Computed values

Compound, Theory, Remark, Thermochemical threshold energy at 0 K [eV]
dissociative attachment process e + RuHCl → Cl⁻ + RuH in the gas phase, ωB97M-V//ωB97X-D3(BJ), not checked against measurements; a ground state's spin is unsure, -0.13